Q: What does r2SCAN+rVV10 give for a surface Si atom (bonded to O and 2 Si, and to O of the adsorbate; 1.5 Å below the adsorbate-free surface's top heavy atom) beside reacted CO2 (inserted into a surface Si-Si bond) on Si(100)-(2×1), with one OH and one H on each dimer, and every OH on the same side of the row (coverage 0.85 per nm²) (remark: other products may be lower)?
A: The r(Si-O) is 1.64 Å, the min. Si-Si bond distance is 2.33 Å, the maximum Si–Si bond length is 2.36 Å and the d(Si–O_ads) is 1.68 Å.